When the reaction MoCl3(μ-O)* + H2 → MoHCl2(μ-O)* + HCl on Si(100)-(2×1), with one H on each dimer atom, carrying the product of MoOCl4 → MoOCl3* + Cl* (opening one of the surface's Si-Si bonds) (1.18 nm² supercell) is calculated with HSE06-D3(BJ)//r²SCAN+rVV10 (remark: not checked against measurements; other bonds change too; the precursor's own reaction is doubtful), the reaction energy from the separated reactants to the adsorbed products is 0.53 eV and the product desorption energy is 0.34 eV.